{"formula": "tetragonal ScAg2Zn(110) surface", "sg": "P4mm", "case": "t_film = 11.7 Å", "xc": "r2SCAN+D3(BJ)", "density of states within about 0.2 eV of the Fermi level [states/eV per atom]": 0.543}
{"formula": "tetragonal TaNb2Si2", "sg": "P4/mbm", "xc": "r2SCAN+SOC", "density of states within about 0.2 eV of the Fermi level [states/eV per atom]": 0.536}
{"formula": "tetragonal Mg3Ir2Ag(110) surface", "sg": "P4/mmm", "case": "t_film = 11.2 Å", "xc": "MS-PBEl", "remark": "doubtful", "density of states within about 0.2 eV of the Fermi level [states/eV per atom]": 0.451}
{"formula": "hexagonal WMoGe2", "sg": "P-6m2", "xc": "DFT (LDA)", "density of states within about 0.2 eV of the Fermi level [states/eV per atom]": 0.342, "mean Fermi velocity [10⁵ m/s]": 4.387}